Calculated properties

(101̄1)-oriented 2H delafossite CuCrO₂ surface, terminated by a half-occupied layer of O, with a half-occupied layer of CuO, a half-occupied layer of Cr, a half-occupied layer of CuO, a half-occupied layer of O and Cr beneath
functional: r2SCAN+U
sphere-integrated magnetic moment of the topmost chromium atoms: 2.37 μB

CoGeO3 (C2/c), (010) surface, ending in 2 O over Co
functional: r2SCAN+U
sphere-integrated magnetic moment of the topmost cobalt atoms: 2.50 μB

(101)-oriented RbGdTe₄ surface (P4/nbm), Te-terminated, with Te beneath
functional: r2SCAN+rVV10
sphere-integrated magnetic moment of the topmost gadolinium atoms: 7.06 μB

(001)-oriented Mn₃Sn₂ surface (Pnma), Sn-terminated, with 2 Mn beneath
functional: r2SCAN
sphere-integrated magnetic moment of the topmost manganese atoms: 3.97 μB

SnMoO2 (C2/m), (001) surface, ending in half a plane of Sn over O
functional: r2SCAN+rVV10
sphere-integrated magnetic moment of the topmost molybdenum atoms: 0.95 μB

(112̄2)-oriented LiEu₄(CN₂)₃I₃ surface (P6₃/mmc), terminated by a half-occupied layer of Eu, with a half-occupied layer of I, a half-occupied layer of N, a half-occupied layer of LiC, a half-occupied layer of N, a half-occupied layer of I, a half-occupied layer of Eu and N beneath
functional: r2SCAN
sphere-integrated magnetic moment of the topmost europium atoms: 6.71 μB

(010)-oriented double perovskite NiMnSc₂O₆ surface, O-terminated, with O and Sc beneath
functional: r2SCAN+U
sphere-integrated magnetic moment of the topmost manganese atoms: 2.57 μB
sphere-integrated magnetic moment of the topmost nickel atoms: 1.62 μB

(110)-oriented LaNi₄Rh surface (Cmmm), terminated by a half-occupied layer of LaNi, with Ni beneath
functional: r2SCAN
sphere-integrated magnetic moment of the topmost nickel atoms: 0.76 μB
sphere-integrated magnetic moment of the topmost rhodium atoms: 0.41 μB

(100)-oriented TbCo₂In surface (Pmma), terminated by a half-occupied layer of Co, with TbCoIn beneath
functional: r2SCAN
remark: 4f moments left out
sphere-integrated magnetic moment of the topmost cobalt atoms: 2.03 μB

(010)-oriented Y₅Co₅Ga surface (Cmcm), terminated by 3 Y, with 2 Co beneath
functional: r2SCAN
sphere-integrated magnetic moment of the topmost cobalt atoms: 1.46 μB

(100)-oriented CuAs₂O₆ surface (C2/c), terminated by a half-occupied layer of Cu, with O beneath
functional: r2SCAN
sphere-integrated magnetic moment of the topmost copper atoms: 0.61 μB

(110)-oriented Fe₅Ga surface (Cmmm), terminated by a half-occupied layer of Ga, with Fe beneath
functional: r2SCAN
sphere-integrated magnetic moment of the topmost iron atoms: 3.00 μB

PdZrF6 (R-3), (01-12) surface, ending in F over 2 F
functional: r2SCAN
sphere-integrated magnetic moment of the topmost palladium atoms: 1.41 μB

Gd2Cu2In (P4/mbm), (100) surface, ending in Gd over Cu
functional: r2SCAN
sphere-integrated magnetic moment of the topmost gadolinium atoms: 7.22 μB

(101̄1)-oriented delafossite KCeS₂ surface, terminated by a half-occupied layer of K, with S beneath
functional: r2SCAN+rVV10
sphere-integrated magnetic moment of the topmost cerium atoms: 0.99 μB

(121)-oriented La₂IrO₅ surface (I4/m), O-terminated, with O and LaIrO beneath
functional: r2SCAN
sphere-integrated magnetic moment of the topmost iridium atoms: 1.14 μB

MnSn5Se6 (C2/m), (131) surface, ending in Se over MnSn5Se4
functional: r2SCAN+rVV10
sphere-integrated magnetic moment of the topmost manganese atoms: 4.32 μB

L12 FePt3 (Pm-3m), (111) surface, ending in FePt3 over FePt3
functional: r2SCAN
sphere-integrated magnetic moment of the topmost iron atoms: 3.60 μB

(101̄0)-oriented AlB2-type CrB₂ surface (P6/mmm), terminated by a half-occupied layer of Cr, with B beneath
functional: r2SCAN
sphere-integrated magnetic moment of the topmost chromium atoms: 1.92 μB

(001)-oriented EuC₂ surface (I4/mmm), C-terminated, with Eu beneath
functional: r2SCAN
sphere-integrated magnetic moment of the topmost europium atoms: 6.62 μB

(110)-oriented L12 MnNi₃ surface, terminated by a half-occupied layer of Ni, with MnNi beneath
functional: r2SCAN
sphere-integrated magnetic moment of the topmost nickel atoms: 0.80 μB
sphere-integrated magnetic moment of the topmost manganese atoms: 3.79 μB

(102)-oriented MnCoGa₂ surface (P4/mmm), Ga-terminated, with MnCo beneath
functional: r2SCAN
sphere-integrated magnetic moment of the topmost manganese atoms: 3.78 μB
sphere-integrated magnetic moment of the topmost cobalt atoms: 1.56 μB

(001)-oriented Mn₂Ni₄GaAl surface (P4/mmm), terminated by a half-occupied layer of MnGa, with 2 Ni beneath
functional: r2SCAN
sphere-integrated magnetic moment of the topmost manganese atoms: 4.03 μB
sphere-integrated magnetic moment of the topmost nickel atoms: 0.56 μB

(0001)-oriented HfMnSb₂ surface (P3̄m1), terminated by a half-occupied layer of Mn, with Sb beneath
functional: r2SCAN
sphere-integrated magnetic moment of the topmost manganese atoms: 4.16 μB